Simulation summary

1. SrLa2SnO6 [R3]: DFT (r2SCAN) bulk over shear modulus 2.30, longitudinal sound speed 5.22 km/s, transverse sound speed 2.74 km/s, mean sound speed 3.06 km/s, Debye temperature 364 K, minimum lattice thermal conductivity 0.95 W/(m K)
2. Y2AuGa2 [C2/m]: DFT (r2SCAN) (remark: metallic, and in good metals electrons carry most of the heat) bulk over shear modulus 1.69, longitudinal sound speed 4.46 km/s, transverse sound speed 2.56 km/s, mean sound speed 2.84 km/s, Debye temperature 303 K, minimum lattice thermal conductivity 0.68 W/(m K)
3. SmNiGa2 [Cmmm]: DFT (r2SCAN) (remark: metallic, and in good metals electrons carry most of the heat) bulk over shear modulus 1.78, longitudinal sound speed 4.74 km/s, transverse sound speed 2.69 km/s, mean sound speed 2.99 km/s, Debye temperature 337 K, minimum lattice thermal conductivity 0.81 W/(m K)
4. CuPtSbSe<sub>3</sub> [P2<sub>1</sub>2<sub>1</sub>2<sub>1</sub>, no. 19]: DFT (r2SCAN) bulk over shear modulus 2.27, longitudinal sound speed 3.26 km/s, transverse sound speed 1.72 km/s, mean sound speed 1.92 km/s, Debye temperature 203 K, minimum lattice thermal conductivity 0.47 W/(m K)
5. Ti4In2C [I41/amd]: DFT (r2SCAN) (remark: metallic, and in good metals electrons carry most of the heat) bulk over shear modulus 1.73, longitudinal sound speed 6.03 km/s, transverse sound speed 3.44 km/s, mean sound speed 3.83 km/s, Debye temperature 449 K, minimum lattice thermal conductivity 1.1 W/(m K)
6. Ti<sub>4</sub>RhIr<sub>3</sub> [I4/mmm, no. 139]: DFT (r2SCAN) (remark: metallic, and in good metals electrons carry most of the heat) bulk over shear modulus 2.89, longitudinal sound speed 5.30 km/s, transverse sound speed 2.58 km/s, mean sound speed 2.90 km/s, Debye temperature 351 K, minimum lattice thermal conductivity 0.96 W/(m K)
7. Y<sub>2</sub>RuIn<sub>8</sub> [P4/mmm, no. 123]: DFT (r2SCAN) (remark: metallic, and in good metals electrons carry most of the heat) bulk over shear modulus 1.83, longitudinal sound speed 4.01 km/s, transverse sound speed 2.25 km/s, mean sound speed 2.51 km/s, Debye temperature 261 K, minimum lattice thermal conductivity 0.58 W/(m K)
8. YHfAl<sub>4</sub> [F-43m, no. 216]: DFT (r2SCAN) (remark: metallic, and in good metals electrons carry most of the heat) bulk over shear modulus 1.22, longitudinal sound speed 6.25 km/s, transverse sound speed 3.91 km/s, mean sound speed 4.31 km/s, Debye temperature 485 K, minimum lattice thermal conductivity 1.1 W/(m K)
9. TiTaVO<sub>6</sub> [P4<sub>2</sub>nm, no. 102]: r2SCAN+U bulk over shear modulus 2.49, longitudinal sound speed 7.49 km/s, transverse sound speed 3.83 km/s, mean sound speed 4.29 km/s, Debye temperature 576 K, minimum lattice thermal conductivity 1.7 W/(m K)
10. BaReH9 [Cmcm]: DFT (r2SCAN) bulk over shear modulus 1.92, longitudinal sound speed 3.40 km/s, transverse sound speed 1.88 km/s, mean sound speed 2.10 km/s, Debye temperature 287 K, minimum lattice thermal conductivity 0.84 W/(m K)
11. TmPdGe [Imm2, no. 44]: DFT (r2SCAN) (remark: metallic, and in good metals electrons carry most of the heat) bulk over shear modulus 2.27, longitudinal sound speed 4.22 km/s, transverse sound speed 2.22 km/s, mean sound speed 2.48 km/s, Debye temperature 279 K, minimum lattice thermal conductivity 0.68 W/(m K)
12. SrNb<sub>8</sub>O<sub>14</sub> [Pbam, no. 55]: DFT (r2SCAN) bulk over shear modulus 1.77, longitudinal sound speed 7.35 km/s, transverse sound speed 4.17 km/s, mean sound speed 4.64 km/s, Debye temperature 598 K, minimum lattice thermal conductivity 1.6 W/(m K)